HSE06 on r2SCAN geometries predicts that Si3N4 in P31c (α-Si3N4-type structure, in shear on (0001) along [-12-10], other stresses relaxed) (remark: the indices depend on the axes' setting, which may be turned 180° about c from the usual one; on a coarse k-mesh that may miss the band edges) has an Eg at σ_max(r2SCAN) of 4.31 eV. r2SCAN gives an ordered alloy with Si on 1 of 8 In sites in InP in F-43m (neutral In7SiP8 cell of symmetry F-43m, in tension along [111], other stresses relaxed) (remark: on a k-mesh that may miss the band edges) a calculated E_LUMO − E_HOMO at tensile strain ε = 22.5% (0 in case of carrier doping by the impurity) of 0.00 eV. r2SCAN predicts that BAs in F-43m (under a constant hydrostatic pressure of 8 GPa, in tension along [100], other stresses relaxed, stress and strain counted from the hydrostatic state) (remark: on a k-mesh that may miss the band edges) has a calculated energy gap Eg at tensile strain ε = 27.5% of 0.00 eV, a calculated energy gap Eg at tensile strain ε = 30% of 0.00 eV, a calculated energy gap Eg at tensile strain ε = 32.5% of 0.00 eV, a calculated energy gap Eg at tensile strain ε = 35% of 0.00 eV and a calculated energy gap Eg at tensile strain ε = 37.5% of 0.00 eV. r2SCAN predicts that indium(III) arsenide in F-43m, cubic (relaxed [111] tensile loading at a fixed hydrostatic pressure of 4 GPa, with the pressurized crystal as the stress and strain reference) (remark: on a k-mesh that may miss the band edges) has a calculated energy gap Eg at tensile strain ε = 12.5% of 0.00 eV, a calculated energy gap Eg at tensile strain ε = 15% of 0.00 eV, a calculated energy gap Eg at tensile strain ε = 17.5% of 0.00 eV, a calculated energy gap Eg at tensile strain ε = 20% of 0.00 eV, a calculated energy gap Eg at tensile strain ε = 21.4% of 0.00 eV and a calculated energy gap Eg at tensile strain ε = 22.5% of 0.00 eV.